Simulation summary

compound & symmetry & system & method & result \\
\hline
KNa$_{2}$AsI$_{6}$ & R3 & point defect Ge$_\text{As}$, substitution level 1/4 & r²SCAN & cell parameter a 7.965 Å; length of lattice vector c 21.80 Å; average distance from the dopant site to its 6 nearest neighbors 2.906 Å; change in average atomic volume -0.050 % \\
monoclinic YNbO$_{4}$ & - & point defect Li$_\text{Nb}$, substitution level 1/8 & r²SCAN & cell parameter a 7.063 Å; lattice parameter b 11.06 Å; length of lattice vector c 5.054 Å; average distance from the dopant site to its 4 nearest neighbors 2.041 Å; change in average atomic volume 0.817 % \\
Zr$_{3}$C$_{2}$ & Immm & - & r²SCAN & cell parameter a 3.345 Å; lattice parameter b 4.696 Å; length of lattice vector c 10.02 Å; density ρ 6.284 g cm⁻³; ⟨d$_{NN}$⟩ 2.291 Å; average distance from C to its 6 nearest neighbors 2.330 Å \\
ScTiCo$_{2}$ & - & film with its surfaces parallel to the (110) planes, thickness ≈ 8 Å & GGA-PBEsol & cell parameter a 4.202 Å; lattice parameter b 6.181 Å; ⟨d$_{NN}$⟩ 2.457 Å; out-of-plane distance between the outermost atoms 6.781 Å \\
ZrGeO$_{4}$ & I4$_{1}$/a & point defect Mn$_\text{Ge}$, 25% Mn doping & HSE & cell parameter a 4.868 Å; length of lattice vector c 10.50 Å; average distance from the dopant site to its 4 nearest neighbors 1.814 Å; change in average atomic volume -0.391 % \\
SrCaO$_{2}$ & I4$_{1}$/amd & - & HSE & cell parameter a 5.009 Å; length of lattice vector c 9.943 Å; density ρ 4.252 g cm⁻³; ⟨d$_{NN}$⟩ 2.419 Å; average distance from O to its 6 nearest neighbors 2.500 Å \\
Mn7Fe9 & Pm-3m & Mo substituting for Mn (site 3 of 3), 1 in 14 & GGA-PBEsol & cell parameter a 5.579 Å; average distance from the dopant site to its 8 nearest neighbors 2.459 Å; change in average atomic volume 1.599 % \\
HfZrTa$_{2}$Te$_{8}$ & P$\bar{3}$m1 & point defect I$_\text{Te}$ (site 1 of 4), substitution level 1/24 & r2SCAN+D3(BJ) & cell parameter a 3.846 Å; length of lattice vector c 27.18 Å; average distance from the dopant site to its 3 nearest neighbors 2.988 Å; change in average atomic volume 0.701 % \\